Computed values

Task: estimate the r2SCAN+rVV10 with HSE06 band edges result for a Pd_i center in 3R-moly disulfide [R3m, #160] (remark: a lower state may be missing; a further charge may be stable; a charge may not be stable).
Answer: highest thermodynamically stable charge state 1 e and lowest stable charge state q 0.00 e

Task: estimate the RPBE + harmonic transition-state theory on rescaled r2SCAN geometries and vibrations result for migration of the N interstitial in metallic silver [Fm-3m, #225] (remark: the same calculation in r2SCAN missed its lab check on diffusivities).
Answer: log₁₀ D (D in m²/s) at 100 °C -13.4, log₁₀ D (D in m²/s) at 400 °C -10.2, log₁₀ D (D in m²/s) at 800 °C -8.7, apparent activation energy of the diffusion coefficient at 400 °C 0.53 eV and common logarithm of the diffusion frequency factor D₀ in m²/s at 400 °C -6.3

Task: estimate the HISS result for indium vacancy (V_In) in the vicinity of the Al2O3/In0.5Ga0.5As(110) interface (interface 2 (lower In0.5Ga0.5As (110) vs Al2O3), 2.6 Å into In0.5Ga0.5As, site with 4 As bonds) (remark: one site in one model; one charge is only metastable; includes a wider rearrangement of the stack; the defect moves or rebonds away from this site; not converged with the cell's size; an unsure charge correction; the same calculation in HSE06 missed its lab check).
Answer: trap energy ET − EV for the 0/-1 transition, with respect to the In0.5Ga0.5As valence band -1.23 eV

Q: What does harmonic transition-state theory on r2SCAN+rVV10//rev-vdW-DF2 give for H transfer from adsorbed CH3CH2I to the surface, leaving adsorbed CH2CH2I, on Ir(111) already bearing 1.9 MeCp ligands per square nanometer (cell cross-section 1.61 nm^2) (remark: the same calculation in rev-vdW-DF2 missed its lab check on clean surfaces' barriers; further bonds break past the saddle)?
A: The 200 °C forward rate constant, log10(k/s⁻¹) is 9.8, the 300 °C forward rate constant, log10(k/s⁻¹) is 10.3, the 400 °C forward rate constant, log10(k/s⁻¹) is 10.7 and the log10 of the reverse rate coefficient in s⁻¹ per surface site at 300 °C, for unit coverages of the reacting species is 9.0.

Q: What does DFT-HSE06 give for the V_O–W_Hf pair in hafnium zirconate [Pc, #7] (polar orthorhombic phase, Hf and Zr in alternate (001) planes, charge -1, spin 1/2, on the O site with 1 Hf and 2 Zr at a mean 2.11 Å, about C1 symmetry, nucleus: Zr with 6 O at 2.02 to 2.27 Å, 3.1 Å from the atom with the most spin) (remark: not checked against measurements; this charge is never the stable one; the ground state is unsure; the sign means little, as η is near 1)?
A: The CQ(⁹¹Zr) is -23.7 MHz and the asymmetry of the EFG tensor is 0.91.

Q: What does HSE06 at r2SCAN's lattice give for the H_i–H_i pair in cubic scandium sesquioxide (charge 0, C1 symmetry, local vibrational mode: the 2nd highest of 4, a rattling of H2 mixed with its rotation, which is far from harmonic) (remark: the structure may be metastable in r2SCAN)?
A: The harmonic wavenumber is 1101 cm⁻¹.

Task: estimate the r2SCAN+rVV10 result for antipolar orthorhombic (Pbca) HfO2 doped with 6.25 cat.% In, charge-compensated by oxygen vacancies on 1.56% of the O sites (on a (111) polar-phase template at 0% epitaxial strain, in its own energetically favored orientation, one Hf30In2O63 quasirandom configuration).
Answer: effective number of nearest neighbors of In 6.4, mean bond length around In 2.183 Å, effective number of nearest neighbors of Hf 6.7, mean bond length around Hf 2.130 Å, effective number of nearest neighbors of O 3.4 and mean bond length around O 2.132 Å

Q: What does LAK with a full core hole on r2SCAN geometries give for an O atom (neighbours Ga at 1.83 Å (which has 4 O), Zn at 1.89 Å (4 O), Ga at 1.90 Å (5 O)) in a-Ga-Zn-O (cation ratio Ga:Zn = 1:1) (quenched sample no. 4, free of defects, convolved with a 1 eV broadening function, energies calibrated on the observed peak of ZnO) (remark: such values missed their lab check; a learned potential made the glass)?
A: The 5th peak energy in O K-XANES (of 5 peaks) is 545.4 eV.

Task: estimate the r2SCAN+rVV10 result for Hf(NMe2)4 adsorbed on bare zinc-blende ZnS(110) (molecularly adsorbed at 0.82 per nm²).
Answer: slab deformation energy 0.87 eV, adsorbate contribution to the deformation energy 1.15 eV, adsorbate-surface interaction energy E_int at the adsorbed geometry -4.01 eV and non-local van der Waals contribution to the adsorption energy -0.84 eV

Task: estimate the r2SCAN+rVV10 result for antipolar orthorhombic (Pbca) Hf0.5Zr0.5O2 doped with 6.25 cat.% Ba, charge-compensated by oxygen vacancies on 3.12% of the O sites (on a (111) polar-phase template at -2% epitaxial strain, in its own energetically favored orientation, one Hf15Zr15Ba2O62 quasirandom configuration).
Answer: effective number of nearest neighbors of Ba 7.3, mean bond length around Ba 2.631 Å, effective number of nearest neighbors of Hf 6.6, mean bond length around Hf 2.114 Å, effective number of nearest neighbors of Zr 6.5 and mean bond length around Zr 2.131 Å

Task: estimate the ωB97X-D3(BJ) result for gaseous CoH(cod)⁻ (doublet, anion of: (1,5-cyclooctadiene)hydridocobalt).
Answer: charge on the Co atom from Hirshfeld population analysis (HPA) -0.03 e, net Hirshfeld charge on the single-atom hydrogen ligand of the central cobalt -0.28 e, Hirshfeld fragment charge, 1,5-cyclooctadiene -0.69 e, net Hirshfeld spin population at the Co site 1.53, spin population (Hirshfeld) of the terminal hydrogen attached to the central cobalt 0.01 and Hirshfeld spin population on the 1,5-cyclooctadiene ligand -0.53

Q: What does DFT-r2SCAN give for a (110)-oriented diplatinum silicide surface [I4/mmm, #139] (16.7 Å thick slab, stepped cleavage, 5.58 × 5.96 Å surface cell, Si atom 2.38 Å below the topmost atom)?
A: The net Bader charge is 1.60 e and the minimum Si-Pt distance is 2.45 Å.

Task: estimate the DFT (LDA) result for Pca2₁ HfO2 with 6.25% Gd on cation sites, compensated by vacancies on 1.56% of O sites (biaxially strained (+2%) (001) film, single Hf30Gd2O63 SQS, coherent polarization reversal by exchange of the polar and nonpolar spacer layers) (remark: not checked against measurements; probably an upper bound).
Answer: activation barrier for ferroelectric switching 28.6 meV per formula unit

Task: estimate the HSE06-D3(BJ) result for the band of the antisymmetric Al-N stretch of N bonded to three Al and Hf (mixed with the Hf-N stretch of N bonded to three Al and Hf; the highest in wavenumber of 3 such; one mode per cell) at the reacting site after the step Hf(NMe2)4 → Hf(NMe2)3* + NMe2* on clean AlN(10-10) slab (supercell cross-section 0.9 nm²) (remark: not checked against measurements; this method's intensities are noisy here, and weak ones by twofold or more; the product may have lower forms).
Answer: out-of-plane IR intensity per cell 49 km/mol

Task: estimate the r2SCAN+rVV10//rev-vdW-DF2 result for the step Ru(CH3C(CH)C(CH2)CH3)* → Ru* + CH3C(CH)C(CH2)CH3* on the Al/Ru-terminated RuAl(110) surface (remark: the same calculation in rev-vdW-DF2 missed its lab check; the slab's lower magnetic state isn't used).
Answer: activation barrier relative to the adsorbed reactant 0.73 eV

Q: What does DFT-HSE06 give for interstitial H near the interface of SiO2 on 4H-SiC(11-20) (6.8 Å into the 4H-SiC from interface 1, bonded to 1 C + 1 Si at charge +1, bonded to 4 Si at charge -1) (remark: one site in one model)?
A: The total spin magnetization in charge state 0 is 1 Bohr magnetons, the atomic charge of H in the intrinsic atomic orbital basis, charge state 0 is 0.02 e and the largest atomic Hirshfeld spin population, on H, charge state 0 is 0.28 Bohr magnetons.

Q: What does harmonic transition-state theory on optB88-vdW//rev-vdW-DF2 give for the reaction AlH2I* → AlH2* + I* on Al/Cu-terminated θ-CuAl2(101) (remark: the same calculation in rev-vdW-DF2 missed its lab check on barriers; the saddle has no imaginary mode on a rigid slab)?
A: The 200 °C forward rate constant, log10(k/s⁻¹) is 12.7, the 300 °C forward rate constant, log10(k/s⁻¹) is 12.8, the 400 °C forward rate constant, log10(k/s⁻¹) is 12.8, the log10 of the reverse rate coefficient in s⁻¹ per surface site at 300 °C, for unit coverages of the reacting species is 11.1 and the common logarithm of the reaction probability per molecule striking the surface from the gas at 300 °C is 0.0.

Task: estimate the PBEsol on rescaled r2SCAN geometries result for a self-supporting film (orientation (001), thickness 0.57 nm) of tantalum monophosphide [I4_1md, #109] (4-atomic-layer slab, asymmetric termination, ordered N adsorption on the Ta-terminated top side at a coverage of 9 × 10¹⁴ atoms/cm²).
Answer: density of states at the Fermi energy per conductor atom 0.890 states/(eV atom)

Task: estimate the r2SCAN on r2SCAN+rVV10 geometries result for reacted Ta(NMe2)5 (split into C8H24FN4Ta (with F from the slab, with no bond to the surface) and C2H6N (on Si)) on Si(100)-(2×1):F with F–Si–Si–F dimers (surface coverage 0.85 nm⁻²) (remark: other products may be lower).
Answer: vacuum level (VL) shift due to the adsorbate, referenced to the adsorbate-free surface -1.35 eV

Task: estimate the r2SCAN on r2SCAN+rVV10 geometries result for a surface Ta atom (bonded to H and 10 Ta, and to Si and I of the adsorbate; 0.2 Å above the adsorbate-free surface's top heavy atom) beside reacted SiH2I2 (split into SiH (on Ta), H (on Ta) and 2 × I (on Ta)) on uncovered (110) face of tantalum (surface coverage 0.81 nm⁻²) (remark: other products may be lower).
Answer: ground-state q_Bader(Ta) 0.45 e and Bader charge of Ta with the core hole (hole charge included) -0.28 e

Q: What does PW6B95-D3(BJ)//ωB97X-D3(BJ) give for the gas-phase proton-transfer reaction Hf(NH2)I3 + NH3 → Hf(NH2)2I2 + HI (remark: the same calculation in ωB97M-V missed its lab check on activation energies; the saddle lies below the separated products)?
A: The activation enthalpy ΔH‡ at 298 K for the singlet pathway from isolated reactants is 62.6 kJ/mol.

Task: estimate the TASK on r2SCAN geometries result for InAlP2, P-4m2 phase, with 1.56% of P replaced by C (3.4 × 10^20 cm^-3) (ordered alloy, periodic dopants in charge state q = 0, undoped lattice parameters from r2SCAN, w/o SOC) (remark: not checked against measurements).
Answer: energy of the conduction-band valley on the Γ→Z line at 0.21 of its length relative to the CB minimum, undoped host 0.113 eV, change in the conduction valley energy at 0.21 of the Γ→Z path relative to the band edge due to doping -0.015 eV, undoped-host energy of the conduction-band valley at R measured from the conduction band minimum 0.117 eV and change in the R-point conduction valley energy measured from the band edge due to doping -0.018 eV

Q: What does DFT-PBEsol give for a single Cr atom adsorbed on Rh(111) (remark: the same calculation in r2SCAN+rVV10 missed its lab check on barriers; functionals disagree on its spin)?
A: The adatom migration barrier for hopping in the most favorable direction is 0.178 eV.

Q: What does rev-vdW-DF2 give for AlH(MeCp) adsorbed on Al-terminated D023-ZrAl3(110)?
A: The Bader net charge Q_ads is -0.70 e, the ΔΦ upon adsorption (1 adsorbate per 1.47 nm²) is -0.39 eV and the ω_max of the adsorbate (harmonic) is 3125 cm⁻¹.

Task: estimate the binary-encounter-Bethe (BEB) theory on G0W0 levels//ωB97X-D3(BJ) result for gaseous VMe3 (name: trimethylvanadium) (remark: not checked against measurements).
Answer: total electron impact ionisation cross-section at 10 eV 0.225 Å², total electron impact ionisation cross-section at 12 eV 1.03 Å², total electron impact ionisation cross-section at 15 eV 2.81 Å², total electron impact ionisation cross-section at 20 eV 6.28 Å², total electron impact ionisation cross-section at 30 eV 10.9 Å² and total electron impact ionisation cross-section at 50 eV 14.3 Å²

Q: What does DFT-HSE06 give for a Ga dangling-bond site backed by three N and substituted with Ge, near the interface of SiO2 on the polar orientations of Al0.25Ga0.75N (0.6 Å from interface 1 on the Al0.25Ga0.75N side, metal-face Al0.25Ga0.75N(0001) in contact with SiO2) (remark: one site in one model; this method missed its lab check)?
A: The isotropic HFCC (69Ga) of the atom with the largest spin population, charge state -1 is 3995.4 MHz.

Task: estimate the r2SCAN+rVV10 result for antipolar orthorhombic (Pbca) ZrO2 with Sc on 12.5% of the cation sites and compensating vacancies on 3.12% of the O sites (clamped to the polar phase's (111) plane at +2% biaxial strain, in its own lowest orientation, one quasi-random Zr28Sc4O62 cell).
Answer: volume per cation site 34.35 Å3 and (σxx + σyy)/2 with z along the plane normal, tensile positive 6.2 GPa

Q: What does r2SCAN+rVV10 give for the etch step (*Si)Ge(OH)3 + H2O(g) + H2O(g) → *SiH + Ge(OH)4(g) + H2O(g) (H2O breaking the last Ge-Si back bond, with a second H2O as the proton's relay; once the site has reacted with 2 H2O) on hydrogen-passivated Si0.5Ge0.5(100)-2×1 surface with a single H bonded to every dimer atom (initial d(Ge-O) = 1.78, 1.79, 1.80 Å and d(Ge-Si) = 2.39 Å at the reacting Ge, 2.39 Å bond broken, cell area 1.22 nm²) (remark: one random arrangement of the alloy)?
A: The zero-point energy term ΔZPE in the reaction barrier from the adsorbed state is -0.03 eV, the change in zero-point energy from the separated reactants to the transition state is 0.19 eV and the zero-point correction ΔE_ZPE to the adsorption energy of the co-adsorbed reactant pair is 0.22 eV.

Q: What does DD-PBE0 on HSE06 geometries give for a W_Ti center in tetragonal strontium titanium trioxide [I4/mcm, #140] (charge +1, spin 1/2, about C1 symmetry, nucleus: Ti with 6 O at 1.89 to 2.00 Å, 3.92 Å from the atom with the most spin) (remark: not checked against measurements; some of the distortion may be the host's own)?
A: The CQ(⁴⁷Ti) is 8.17 MHz.

Q: What does DFT-r2SCAN give for Ni at the Σ13 (431)[-111] symmetric tilt grain boundary in fcc Cu (substituting for Cu, 1.02 solute atoms per nm²) (remark: the solute's site lies off the boundary plane)?
A: The shortest Ni–Cu interatomic distance is 2.42 Å, the Bader partial charge on the Ni solute is -0.09 e and the solute-induced expansion normal to the boundary (relative to the clean boundary) is -0.02 Å.

Task: estimate the DD-PBE0 on HSE06 geometries result for the Zr_Hf–C_O pair in baddeleyite-type hafnium(IV) oxide (charge +3, spin 1/2, on the O site with 3 Hf at a mean 2.08 Å, about C1 symmetry, nucleus: Hf with 6 O at 2.06 to 2.19 Å and 1 C at 2.31 Å, 2.31 Å from the atom with the most spin).
Answer: Voronoi spin population of the atom 0.090 electrons

Q: What does HISS give for an interstitial O2 molecule in a-InGaZnO of composition In:Ga:Zn = 2:1:2 (mean over positions adjacent to cavities, electron chemical potential at the CBM, measured from O2 gas) (remark: a learned potential made the glass; not checked against measurements, and a related check on crystals missed; without dispersion)?
A: The defect formation energy, q = -2 is -0.71 eV.